Calculated properties

SevenNet-0 (machine-learned potential) run on MnCo2CuN (#10), Cr_Cu, 1 in 6 finished: substitution energy = -0.12 eV
r2SCAN run on stishovite (SiO2) (P42/mnm), As substituting for Si, 1 in 8 finished: lattice constant a = 4.241 Å, lattice constant c = 2.719 Å, mean distance from the doped site to its 6 nearest neighbours = 1.923 Å, change in volume per atom = 4.618 %
LDA run on Fe3Ge (Pm-3m), Sb substituting for Ge, 1 in 8 finished: density of states within about 0.4 eV of the Fermi level = 1.198 states/eV per atom, spin polarisation near the Fermi level = -55.78 %, largest spin moment on one atom = 2.101 μB
r2SCAN run on Ba3VO6 (#36), Cs_Ba (7-fold site), 8.33% Cs (remark: doubtful: the cells may differ in a second way, such as a distortion that only some of them made, so their differences needn't come from the stated change) finished: net spin moment of the cell = 5 μB